DFT results

With PET-MAD-S 1.6 (machine-learned potential), we obtain for HfCaNa2Te4 [P2/m] (under 8 GPa pressure) (remark: without LO-TO splitting) a highest optical phonon frequency at Γ of 257 cm^-1.
Calculations on CoMnSi4 [P4/mmm] with HSE06 yield an electronic density of states near the Fermi level (within about 0.2 eV) of 0.216 states/eV per atom, an electron spin polarization in an energy window around EF of -55.04 %, a stiffness matrix element C11 of 148.8 GPa, a stiffness matrix element C12 of 280.9 GPa, a stiffness matrix element C13 of 104.1 GPa and a stiffness matrix element C33 of 446.7 GPa.
Calculations on ZnBaO2 [Cmcm] (under 8 GPa pressure) with B3LYP (remark: doubtful: differences from other cells or methods may come from unequal k-meshes, smearings or other settings) yield a lowest ω_opt(Γ) (< 0 if imaginary) of 88.93 cm^-1.
Calculations on Al3Fe2 [P-3m1] with HSE06 (remark: not the ground state) yield an average volume per atom of 15.2 Å³/atom.
With PBEsol, we obtain for ScCaNaF6 [P3] a lattice parameter a of 5.853 Å, a unit cell dimension c of 3.376 Å, a density ρ of 3.680 g/cm³ and a mean NN distance of 2.205 Å.
With AM05, we obtain for Au8Ni [I4/mmm] an average volume per atom of 16.2 Å³/atom.
With r2SCAN+D3(BJ), we obtain for ordered BeZn0.5Cd0.5Se2 [Pc] (remark: doubtful: it includes the strain energy of another functional's geometry) a formation energy per atom of -0.83 eV per atom.
With AM05+U, we obtain for CdZn2BeSeTe3 [Pm] an electron band mass of 0.13 m_0.
Calculations on ordered K0.5Rb0.5CaAs0.5Sb0.5 [P4mm] with QSGW yield a calculated direct band gap of 2.655 eV.
Calculations on GaCuSiSe4 [I-4] with PET-MAD-S 1.6 (machine-learned potential) (remark: without LO-TO splitting) yield a highest optical phonon frequency at Γ of 401 cm^-1.
With PET-OMAD-S+D3(BJ) (machine-learned potential), we obtain for Cd2HgZn2S5 [R3m] a GH of 20.32 GPa, a Hill-averaged Young's modulus of 55.52 GPa, a stiffness matrix element C11 of 92.93 GPa, a stiffness matrix element C12 of 55.50 GPa, a stiffness matrix element C13 of 50.55 GPa and a stiffness matrix element C33 of 126.8 GPa.
With WC, we obtain for Cu9Au2Pt [P-3m1] an average volume per atom of 12.7 Å³/atom.
With GFN1-xTB (tight binding), we obtain for Al5In2P7 [I-4m2] an average volume per atom of 22.8 Å³/atom.
With MACE-MPA-0 (machine-learned potential), we obtain for K2Li4BiSb [Pmm2] (-2.25% uniaxial strain along [001], other dimensions held) a lowest ω_opt(Γ) (< 0 if imaginary) of 60.68 cm^-1.
With PET-MAD-S 1.6+D3(BJ) (machine-learned potential), we obtain for ordered LiMg0.5Zn0.5N [R3m] an average volume per atom of 9.6 Å³/atom.
With PBEsol, we obtain for ordered In0.4Ga0.6As0.4Sb0.6 [R3m] (biaxially strained by +1% in the (10-10) plane) an average volume per atom of 28.8 Å³/atom.
With HSE06, we obtain for LaCsTe2 [R3m] (uniaxially strained by +2.4% along [11-20]) a calculated direct band gap of 2.848 eV, an energy relative to the unstrained structure of 2.582 meV atom⁻¹ and a uniaxial tensile stress (negative in compression) of 0.785 GPa.
With revM11, we obtain for HfBi2CaO6 [R3] (under 6 GPa pressure) a calculated E_gap of 9.22 eV.
Calculations on Al5RhLa [P4/mmm] with r2SCAN+SOC yield an electronic density of states near the Fermi level (within about 0.2 eV) of 0.237 states/eV per atom.
With GW (G₀W₀@HSE06), we obtain for BiTlTe2 [R3m] a calculated direct band gap of 1.066 eV.
Calculations on SnCuHf [P6_3mc] with HSE06 yield an average volume per atom of 18.5 Å³/atom.
Calculations on TiPbO3 [P2_1/m] with LC-ωPBE yield a calculated E_gap of 9.06 eV.
With LDA, we obtain for Ni2AuTa [I4/mmm] (lattice fixed to that of TaRhNi2) a magnetic moment per atom of 0.00 μ_B/atom.
Calculations on ordered Mg0.25Cd0.75Te [I-42m] with HSE06 yield a calculated E_gap of 1.94 eV.